Computed values

bare TiN(100) versus amorphous SiO2 with 4.1 OH per nm², initial uptake of tricarbonyl(cycloheptatriene)molybdenum after the inhibitor butanethiol (100 Pa; a layer with a one-molecule gap in each cell wherever it stays), precursor at 10 Pa by transition-state theory on rev-vdW-DF2//r²SCAN+rVV10 (no better than guessing on published processes) (remark: this method missed its lab check on sticking probabilities; first steps on ideal surfaces, not a film's selectivity; one patch of a glass that a learned potential made; the limits are for a further step that takes 1 s or no time; the slab has a lower form; this approach missed its lab check on selectivity; uptake on SiO2 may be too low; uptake on TiN(100) is rough) => lower bound on log10 of the TiN(100):SiO$_{2}$ uptake-rate ratio at 150 °C -34.3, lower bound on log10 of the TiN(100):SiO$_{2}$ uptake-rate ratio at 250 °C -28.1, lower bound on log10 of the TiN(100):SiO$_{2}$ uptake-rate ratio at 350 °C -23.9, upper limit of log10 of the uptake rate on TiN(100) over that on SiO$_{2}$ at 150 °C -32.6, upper limit of log10 of the uptake rate on TiN(100) over that on SiO$_{2}$ at 250 °C -24.3, upper limit of log10 of the uptake rate on TiN(100) over that on SiO$_{2}$ at 350 °C -18.6